Calculated properties

According to r²SCAN+rVV10, K2CmCl5 (No. 62) has an E_hull of 0.0 meV per atom, a cohesive energy of 4.09 eV per atom, a crystallographic density D_x of 3.93 g/cc, a net magnetisation of 0.00 μB per formula unit and an E_form (SOC) of -2.507 eV per atom.
At the r2SCAN level, CoMn6Ni (No. 123) shows a B_0 of 116 GPa.
At the r2SCAN level, Al2Na2S6Sn (No. 12) shows an absolute value of eQV_zz/h at the aluminum nucleus of 0.811 MHz, a highest nuclear quadrupole resonance frequency of aluminum of 0.242 MHz, a Sn-site V_zz of -4.03 ×10²¹ V/m² and an EFG asymmetry parameter η at the Sn site of 0.18.
At the r²SCAN+U+rVV10 level, Br6CrK2Tl (No. 14) shows an electron effective mass along b of 9.4 m₀ and an electron eff. mass (15° off the (100) normal) of 25 m₀.
At the r2SCAN level, Cu15Zn (P4/mmm) shows a Fermi-level density of states of 0.29 per eV per atom.
According to HSE06, AgLi3Pu2S6 (No. 12) has a computed smallest direct gap of 1.29 eV.
At the r²SCAN+rVV10 level, Br2HgITl (No. 11) shows a m_e* (DOS) of 1.7 m₀, an effective DOS N_c (T = 300 K) of 5.4e+19 cm⁻³, a CB1–CB2 separation of 0.09 eV, a hole mass of 1.4 m₀, a hole DOS mass m_dh of 2.8 m₀ and a valence band effective density of states N_v at 300 K of 1.2e+20 cm⁻³.
At the r²SCAN+rVV10 level, C11H9N3O2 (No. 4) shows a formation energy from the elements of -0.1 eV per atom.